At the r2SCAN on HSE06 geometries level, B on Al's site next to Sc on Al's site in wurtzite AlN [P63mc] (charge -1, spin 1/2, about C1 symmetry, nucleus: N with 4 Al at 1.89 to 1.94 Å and 1 Sc at 2.86 Å, 2.86 Å from the atom with the most spin) shows a ¹⁴N nuclear quadrupole coupling constant of 0.57 MHz and a spin density integrated over the atom's Voronoi cell of 0.044 electrons.

According to PBEsol on HSE06 geometries, an Ag atom occupying a Si lattice site in beta-trisilicon tetranitride [P6₃/m, hexagonal] (charge -1, spin 1, about Cs symmetry, nucleus: N with 2 Si at 1.67 to 1.68 Å and 1 Ag at 2.08 Å, 2.08 Å from the atom with the most spin) (remark: the sign means little, as η is near 1) has a ¹⁴N nuclear quadrupole coupling constant of -3.16 MHz.

At the r2SCAN on HSE06 geometries level, the Si–vacancy complex (Si_{B}–V_{N}) in c-boron nitride (charge +1, spin 1/2, about Cs symmetry, nucleus: N with 4 B at 1.52 to 1.56 Å, 1.52 Å from the atom with the most spin, mean of 2 alike) shows a ¹⁴N nuclear quadrupole coupling constant of 0.18 MHz and a spin density integrated over the atom's Voronoi cell of 0.038 electrons.

At the r2SCAN on HSE06 geometries level, Cd on Ga's site next to Mn on Ga's site in wurtzite GaN [P63mc] (charge 0, spin 3/2, about Cs symmetry, nucleus: N with 1 Mn at 1.79 Å, 2 Ga at 1.96 Å and 1 Cd at 2.26 Å, 1.79 Å from the atom with the most spin) shows a ¹⁴N nuclear quadrupole coupling constant of 1.06 MHz and a spin density integrated over the atom's Voronoi cell of -0.060 electrons.